DFT results

According to ωB97M-V//ωB97X-D3(BJ), the gas-phase dissociative electron attachment e⁻ + CrCp(CO)(NO) → CrCp(NO)⁻ + CO (remark: not checked against measurements; spin-contaminated) has a thermochemical threshold E_th(0 K) of -0.19 eV.

According to ωB97M-V//ωB97X-D3(BJ), the gas-phase ion-pair formation e⁻ + AsH2(NiPr2) → AsH(NiPr2)⁺ + H⁻ + e⁻ (remark: not checked against measurements) has a thermochemical threshold E_th(0 K) of 8.45 eV.